Calculated properties

Heusler SnMnRh2 was studied in r2SCAN, where its d ln M/d ln V equals 0.24 and its bulk modulus of elasticity equals 186 GPa. In4Pt5Pd4 (I4/m, no. 87) was studied in r2SCAN, where its DOS at EF with SOC equals 0.39 per eV per atom. Within r2SCAN, Ga4Au3IrLa2 (P-4m2, no. 115) is found to have an occupation n_5d per La atom of 2.1, a barycentre of the filled part of the La 5d band referenced to the Fermi energy of -2.65 eV, an occupation n_4f per La atom of 0.2, a barycentre of the filled part of the La 4f band referenced to the Fermi energy of -1.97 eV, an occupation n_5d per Ir atom of 8.1 and a barycentre of the filled part of the Ir 5d band referenced to the Fermi energy of -2.49 eV. Hf8C2N3 (C2/m, no. 12) was studied in r2SCAN, where its stiffness coefficient c11 equals 355 GPa, its stiffness coefficient c12 equals 107 GPa, its stiffness coefficient c13 equals 121 GPa, its stiffness coefficient c22 equals 386 GPa, its stiffness coefficient c23 equals 130 GPa and its stiffness coefficient c33 equals 359 GPa. Within r2SCAN+rVV10, Y5C2I9 (P2_1/c, no. 14) is found to have a shortest C–C bond length of 1.42 Å, an Y–C nearest-neighbor distance of 2.22 Å and an Y–I nearest-neighbor distance of 2.92 Å. WMnSr2O6 (C2/m, no. 12) was studied in r2SCAN+U, where its W–O nearest-neighbor distance equals 1.92 Å, its Mn–O nearest-neighbor distance equals 2.15 Å and its Sr–O nearest-neighbor distance equals 2.50 Å. Within r2SCAN, NiCo (R-3m, no. 166) is found to have a PDOS(EF) of cobalt 3d orbitals per eV per atom of Co of 0.76 and a PDOS(EF) of nickel 3d orbitals per eV per atom of Ni of 0.88. Within r2SCAN, TlRbSO4 (Cmcm, no. 63) is found to have a ΔE(VB1–VB2) of 0.69 eV.